Computed values

Q: What does DD-PBE0 on HSE06 geometries give for the complex formed by an aluminum substitutional on yttrium and a nitrogen substitutional on oxygen (Al_Y–N_O) in cubic yttrium oxide (charge +2, spin 1/2, on the Y site with 6 O at a mean 2.28 Å, about C1 symmetry, nucleus: Al with 3 O at 1.78 to 1.81 Å and 1 N at 1.92 Å, part of the defect, 1.92 Å from the atom with the most spin) (remark: the isotropic part lacks core polarization)?
A: The ²⁷Al isotropic hyperfine coupling constant is -27.3 MHz and the ²⁷Al anisotropic hyperfine constant b (A∥ = a + 2b) is -0.59 MHz.

Task: estimate the DFT (PBEsol) result for cluster of 6 Mg atoms on Pt(111) (without surface reaction) (remark: the same calculation in r2SCAN+rVV10 missed its lab check; a larger cell may hold a lower, longer shape).
Answer: energy of the heaped or upright form relative to the flat-lying form 1.52 eV

Task: estimate the TASK on r2SCAN geometries result for zinc-blende SiC (3C, F-43m) with 3.12% V substitution on the Si sublattice (1.5×10²¹ dopants/cm³) (regular array of uncharged dopant atoms, r2SCAN-optimized cell of the undoped host, site point group -42m, spin-orbit effects omitted) (remark: not checked against measurements; another form is close in energy, and other methods may prefer it; other states lie between the host-like edges).
Answer: theoretical energy gap change due to doping, between the band edges of host character 0.105 eV

Q: What does LAK on r2SCAN geometries give for an O atom (bonded to 1 In and 2 Ga; 2.40 Å from the defect) at an O vacancy holding one H (charge -1; as H on metal; the missing O was bonded to 1 In and 3 Ga; nearest metals Ga at 1.7 Å, Ga at 1.9 Å, Ga at 2.2 Å, In at 2.5 Å and Ga at 3.4 Å) in amorphous In-Ga oxide (In:Ga = 1:2) (remark: such values missed their lab check; a learned potential made the glass; it may ionize in a larger cell; metals trap two of the electrons, and in HSE06 such forms are almost never as stable as charge +1)?
A: The C_Q(¹⁷O) is 4.94 MHz.

Q: What does r2SCAN meta-GGA give for an O atom (bonded to 4 In; 2.79 Å from the defect) at an O vacancy holding two H (charge 0; as two H on metals; the missing O was bonded to 4 In; nearest metals In at 2.1 Å, In at 2.2 Å, In at 2.5 Å, In at 2.5 Å and Ga at 3.6 Å) in amorphous In-Ga-Zn oxide (In:Ga:Zn = 3:1:2) (remark: such values missed their lab check; a learned potential made the glass)?
A: The C_Q(¹⁷O) is -1.70 MHz and the quadrupolar asymmetry parameter ηQ is 0.87.

Task: estimate the HSE06 hybrid DFT result for the complex formed by a calcium substitutional on gallium and a missing gallium atom (Ca_Ga–V_Ga) in monoclinic gallium oxide (at Ga sites with 4 O neighbors (average 1.84 Å) and 4 O neighbors (average 1.84 Å), spin moment 3 μB in the +3 charge state and 4 μB in the +2 charge state) (remark: it has rearranged away from the named sites; the same atoms are lower as another defect; the spin is unsure; one charge is never the lowest (negative U)).
Answer: ε(2+/3+) − Ev 0.54 eV and Ec − ε(2+/3+) 3.67 eV

Q: What does LC-ωPBE-D3(BJ)/SMD//B3LYP-D4 give for the aqueous cleavage of the Si-O bond of SiF3-OSiH3 (a cluster model of SiO2) by water (helped by HF) (3 further explicit waters, etchant at 1 mol/L, associative path) (remark: this method missed its lab check; another of the molecules may react from a side branch more easily)?
A: The ΔG‡ at 25 °C (maximum rise in G from the reactants or any prior minimum) is 47.6 kJ mol⁻¹ and the per-bond log10 TST rate (rate in s⁻¹) for 1 M etchant at T = 25 °C is 4.5.

Q: What does DFT (PBEsol) give for polar orthorhombic (Pca21) HfO2 with Al on 3.12% of the cation sites and H on 1.56% of the anion sites (stress-free, one quasi-random Hf31AlO63H cell, uniform polarization reversal with oxygen crossing the cation planes, through Pbcm) (remark: the same calculation in r2SCAN+rVV10 missed its lab check; real films switch at far lower fields)?
A: The forward-switching intrinsic Ec, from the steepest gradient of the energy–polarization path is 19.1 MV/cm and the Ec,int from the path's maximum slope, backward direction is 16.2 MV/cm.

Q: What does RPBE//rev-vdW-DF2 give for Ir(acac)(CO)₂* → Ir(CH₃C(O)CC(CH₃)O)(CO)₂* + H* on Ir(211) with 7.7 preadsorbed O atoms per nm² (1.82 nm² cell, acac: acetylacetonate)?
A: The transition-state energy relative to the gas-phase reactant is 2.96 eV and the transition-state destabilization relative to the clean surface, both energies referenced to the gas (positive = less stable) is 4.00 eV.

Task: estimate the r2SCAN+rVV10//rev-vdW-DF2 result for HCl adsorbed on Si-terminated NiSi2(111) precovered with 8.7 Cl per nm² (1.15 nm² cell) (remark: the same calculation in rev-vdW-DF2 missed its lab check on clean surfaces; the surface itself rearranges).
Answer: chemisorption or physisorption energy (negative if bound) -0.20 eV and adsorption energy relative to that on the clean surface (positive = destabilized) 0.00 eV

Q: What does LC-ωPBE-D3(BJ)/SMD//B3LYP-D4 give for H₃PO₄-assisted hydrolysis of the Si–N bond in the SiCN cluster model Si(NH₂)₃-NHSi(CH₃)₃ in aqueous solution (explicit solvation by 3 further H2O, 1 mol dm⁻³ etchant, by an associative mechanism) (remark: this method missed its lab check; probably overstates the barrier, as another protonated group would leave first; another of the molecules may react from a side branch more easily; rough, as its top isn't a saddle; ωB97M-V's Si-N barriers are far below those from measured etch rates)?
A: The overall free-energy barrier ΔG‡ (25 °C, largest climb from the reactants or any earlier minimum, even an off-pathway one) is 51.2 kJ mol⁻¹ and the per-bond log10 TST rate (rate in s⁻¹) for 1 M etchant at T = 25 °C is 3.8.

Task: estimate the r2SCAN+rVV10//rev-vdW-DF2 result for the reaction SiH4* → SiH3* + H* on Si-terminated PtSi(011) (axes b < a < c) precovered with 10.1 F per nm² (1.58 nm² cell) (remark: the same calculation in rev-vdW-DF2 missed its lab check on clean surfaces' barriers; the layer has a lower arrangement that the search missed; the surface itself rearranges; counts from the reactant's rearranged layer; the top may be too high, as its layer is in a higher form than the reactant's; may include a further rebuilding of the surface; the barrier may be too low, as DFT didn't follow the whole path; it binds differently on the clean surface).
Answer: transition-state destabilization relative to the clean surface, both energies referenced to the gas (positive = less stable) 0.61 eV

Task: estimate the DFT-LDA result for monoclinic P21/c HfO₂ co-doped with Ca (3.12%) and Ta (6.25%) on the cation sublattice (fully relaxed Hf₂₉Ta₂CaO₆₄ supercell, one special quasi-random structure).
Answer: mean static dielectric constant at fixed strain 17.9, smallest principal component of the clamped static dielectric tensor 14.5, intermediate principal static dielectric constant at constant strain 18.6 and highest principal component of the static clamped-strain permittivity 20.6

Task: estimate the r2SCAN+rVV10 result for a gain peak (mostly the symmetric C-H stretch of CH3 bonded to N) in the infrared difference spectrum (after less before, reacting groups only, field normal to the surface, 20 cm-1 line width) of the step O-SiMe3* + ZrCp(NMe2)3 → O-Zr(C5H5)(NMe2)2* + SiMe3(NMe2) (earlier: SiMe3(NMe2) binds at O-H and loses NMe2 as HNMe2) on hydroxylated α-cristobalite SiO₂(101) (single silanols, 4.9 OH/nm²) (1.6 nm² supercell) (remark: not checked against measurements; the product may have lower forms).
Answer: infrared intensity per cell of a single line as high as the gain peak 34 km/mol

Task: estimate the ωB97M(2) with measured sublimation enthalpies and rev-vdW-DF2's formation energy of the solid result for the reaction 1/2 [RuF5]2(g) + 7/4 Si2H6(g) → RuSi(s) + 5/2 SiH2F2(g) + 11/4 H2(g) (remark: the same calculation in ωB97M-V missed its lab check).
Answer: reaction enthalpy at 298 K -12.58 eV

Q: What does DD-RSH-CAM give for Ga on La's site in rhombohedral LaAlO3 in R-3c?
A: The Ga–O nearest-neighbour bond length for charge +2 is 2.00 angstrom, the Ga off-site displacement, q = +2 is 0.74 angstrom, the Ga–O nearest-neighbour bond length for charge 0 is 1.92 angstrom, the Ga off-site displacement, q = 0 is 0.79 angstrom, the Ga–O nearest-neighbour bond length for charge -2 is 2.65 angstrom and the Ga off-site displacement, q = -2 is 0.01 angstrom.

Q: What does PBE0-D3(BJ)//ωB97X-D3(BJ) give for the gas-phase insertion SiH2I2 + SiHCl → SiH2ClSiHI2 (remark: the same calculation in ωB97M-V missed its lab check on activation energies)?
A: The enthalpy barrier at 298 K with respect to the free reactants on the singlet potential energy surface is -30.8 kJ mol⁻¹.

Q: What does TASK give for V_O + N near the interface of a-HfO₂ on a-InGaZn₄O₇ (at a depth of 1.8 Å in amorphous InGaZn₄O₇ from interface 1) (remark: one site in one model; the glass itself may hold the carrier; the defect moves or rebonds away from this site; includes a wider rearrangement of the stack; the same calculation in HSE06 missed its lab check)?
A: The +5/+4 trap level above the valence band edge of amorphous InGaZn₄O₇ is 0.32 eV and the +4/+3 trap level above the valence band edge of amorphous InGaZn₄O₇ is 0.92 eV.

Task: estimate the r2SCAN-D4/SMD//B3LYP-D4 result for the reaction SiH(SiH₃)₂-SiH₃ + F⁻ (Si-Si cleavage, aqueous, Si cluster model) (explicit solvation by 3 further H2O, 1 mol dm⁻³ etchant, by an associative mechanism) (remark: this method missed its lab check; the change with temperature is unreliable).
Answer: per-bond log10 TST rate (rate in s⁻¹) for 1 M etchant at T = 80 °C -5.6

Q: What does DD-PBE0 on HSE06 geometries give for the complex formed by a manganese substitutional on gallium and a missing gallium atom (Mn_Ga–V_Ga) in gallium nitride (charge +2, spin 5/2, about Cs symmetry, nucleus: Mn with 4 N at 1.68 to 1.87 Å, part of the defect and with the most spin) (remark: not checked against measurements; a state with opposed spins is lower; the ground state is unsure; the sign means little, as η is near 1)?
A: The nuclear quadrupole coupling constant of ⁵⁵Mn is 24.1 MHz.

Q: What does LC-ωPBE-D3(BJ)/SMD//B3LYP-D4 give for the aqueous cleavage of the Si-O bond of Si(CH3)3-OH (a cluster model of a low-k organosilicate) by acid hydrolysis with H3O⁺ (3 further explicit waters, etchant at 1 mol/L, direct path with no adduct) (remark: this method missed its lab check; probably too high, as the hydronium must stay beside the bond)?
A: The G(reactant complex) − G(separated reactants) at 25 °C is 30.9 kJ mol⁻¹ and the Gibbs energy of the transition state relative to the separated reactants (Si-O forms and Si-O breaks, 25 °C) is 70.8 kJ/mol.

Q: What does optB88-vdW on rev-vdW-DF2 geometries give for an ordered monolayer of the phosphonic acid C12H27O3P (R-PO(OH)2 → RPO3H* + ½ H2, R = dodecyl) on uncoated TiC(100) substrate (remark: this kind of calculation missed its lab check)?
A: The surface coverage that minimizes the energy per molecule (out of 3.06, 3.57 and 4.29) is 3.57 molecules/nm².

Q: What does PBEsol ΔSCF on r2SCAN+rVV10 geometries give for a surface Ti atom (bonded to 5 O, and to O of the adsorbate; 0.7 Å below the adsorbate-free surface's top heavy atom; one of 3 alike) beside the adsorbed product of the step Ti(OiPr)4 → Ti(OiPr)3* + OiPr* on bare anatase TiO2(101) (coverage 0.86 per nm²) (remark: its lab check passed, but had no case like this; its calibration, in a metal, may not carry over; the product may have lower forms; less sure for a transition metal in a compound)?
A: The Ti 2p3/2 binding energy (referenced to the vacuum level of the adsorbate-free surface, calibrated to one measured line) is 462.90 eV.

Q: What does TASK give for a regular Si-Si bond with added 2 Cl near the interface of nitrided SiO₂ on Si(001) (at a depth of 1.2 Å in the Si from interface 1) (remark: one site in one model; a metastable level in HSE06; the passivant doesn't stay bonded at the defect; the same calculation in HSE06 missed its lab check)?
A: The (-1/-2) charge transition level above the Si VBM is 0.45 eV.

Q: What does r2SCAN meta-GGA give for polar orthorhombic (Pca21) Hf₀.₅Zr₀.₅O₂ with Se on 1.56% of the anion sites (stress-free, one Hf₁₆Zr₁₆O₆₃Se SQS, homogeneous ferroelectric reversal along the tetragonal-mediated path) (remark: not checked against measurements; the tetragonal structure is distorted)?
A: The switching barrier Eb is 70.7 meV per formula unit, the energy of the switched state relative to the initial state, with the dopant sites unchanged is 5.1 meV per formula unit and the half the switched polarization along c is 52.4 μC/cm2.

Task: estimate the rev-vdW-DF2 result for atomic H adsorbed on Al/Sc-terminated Al3Sc(111) precovered with 2.5 acac per nm² (2.03 nm² cell, acac: acetylacetonate).
Answer: shortest H-Al distance (adsorbate H, surface Al) 1.81 angstrom and shortest H-Sc distance (adsorbate H, surface Sc) 2.04 angstrom

Task: estimate the RPBE//r2SCAN+rVV10 result for a neutral N atom on As's site in clean GaAs(001)-β2(2×4) (2.55 nm² cell) (remark: r2SCAN+rVV10 missed its lab check).
Answer: layer-7-to-top-layer segregation energy, negative if favourable 0.26 eV, segregation energy from the seventh atomic layer to the third atomic layer (a fourfold site) (negative if favourable) -0.40 eV, segregation energy from the seventh atomic layer to the third atomic layer (a threefold site next to one anion) (negative if favourable) 0.24 eV and E_seg, 7th → 5th atomic layer, negative if favorable -0.27 eV

Task: estimate the r2SCAN-D4/SMD//B3LYP-D4 result for the reaction SiF₃-SiH(SiH₃)₂ + F⁻ (Si-Si cleavage, aqueous, Si cluster model) (explicit solvation by 3 further H2O, 1 mol dm⁻³ etchant, by an associative mechanism) (remark: this method missed its lab check).
Answer: free energy of intermediate 1 (adduct) at 25 °C with respect to the separated reactants -28.7 kJ mol⁻¹, free energy of the second transition state (formation of the Si–O bond) relative to the isolated reactants at 25 °C -8.9 kJ mol⁻¹, Gibbs free energy of the second intermediate (adduct) relative to the separated reactants at 25 °C -15.9 kJ mol⁻¹, ΔG(TS3) vs. separated reactants, Si–Si bond breaking, T = 25 °C 20.1 kJ mol⁻¹, INT3 free energy at 25 °C referenced to infinitely separated reactants (after bond scission, with a new group on the reaction center) -3.4 kJ mol⁻¹ and Gibbs free energy of the product complex relative to the separated reactants at 25 °C -122.1 kJ mol⁻¹

Task: estimate the DD-PBE0 on HSE06 geometries result for the complex formed by an indium substitutional on hafnium and a niobium substitutional on hafnium (In_Hf–Nb_Hf) in monoclinic hafnium oxide in P2₁/c (charge -1, spin 1/2, about C1 symmetry, nucleus: Hf with 7 O at 2.03 to 2.25 Å, 3.42 Å from the atom with the most spin).
Answer: spin density integrated over the atom's Voronoi cell 0.007 electrons

Task: estimate the HSE06 hybrid DFT result for HfO₂ (tetragonal, P42/nmc) with [Y] = 6.25% of cation sites, compensating [V_O] = 1.56% of O sites and the dopants filling consecutive cation planes normal to the FE-phase b axis one by one (variable-cell relaxation to zero stress, Hf₃₀Y₂O₆₃ supercell) (remark: not checked against measurements; the tetragonal cell is distorted, and is tetragonal only on average; the cell is held, and may deform if free).
Answer: mean electronic dielectric constant 4.39

Task: estimate the optB88-vdW on rev-vdW-DF2 geometries result for an ordered monolayer of the phosphonic acid C6H7O3P (R-PO(OH)2 → RPO3H* + ½ H2, R = phenyl) on pristine Al(111) (3.63 molecules/nm², 1 per cell) (remark: not checked against measurements; a thicker slab binds a little more weakly).
Answer: monolayer formation energy per molecule from the uncoated substrate and the vapor (negative values favorable) -3.14 eV

Task: estimate the ωB97M-V/SMD//B3LYP-D4 result for Si-H bond oxidation by CH3CO3H with HF in aqueous solution, SiH₂(GeH₃)-H cluster model of SiGe (nonconcerted oxidation, 3 additional explicit H₂O, 1 M preformed etchant complex) (remark: this method missed its lab check; no saddle was found, so a constrained structure stands in for it).
Answer: ΔE_elec of TS1 (Si–O formation, H transfer) vs. separated reactants 55.7 kJ mol⁻¹